Computed values

At the r²SCAN level, orthorhombic HfIrGe (Pnma) shows a bulk modulus of 211 GPa. According to r²SCAN, Mn3FeIr12 (P4/mmm) has a bulk modulus of 291 GPa. According to r²SCAN+rVV10, monoclinic C14H14CoN8O2 (P2_1/c) has a bulk modulus of 16 GPa. At the r²SCAN level, cubic TiNbMo2 (Fm-3m) shows a bulk modulus of 202 GPa.